Calculated properties

According to r2SCAN, a P atom occupying a S lattice site (P_S) in zinc-blende ZnS (net magnetization 1 μB (q = 0), 0 μB (q = -1)) (remark: such energies were too low in their lab check) has an Eem^vert (e⁻ capture, initial q = 0) of 1.94 eV and an optical ionization energy (vertical) for hole detrapping from charge 0 of 0.77 eV.
At the r2SCAN level, a Mg atom occupying a Ge lattice site (Mg_Ge) in alpha-quartz germania (m = 4 μB (q = +2) and 3 μB (q = +1), metastable geometry for q = +2 and +1) (remark: the same atoms are lower as another defect; one charge would lose its carrier to a band; such energies were too low in their lab check) shows an Eem^vert (e⁻ capture, initial q = +2) of 3.98 eV and an optical ionization energy (vertical) for hole detrapping from charge +2 of 0.24 eV.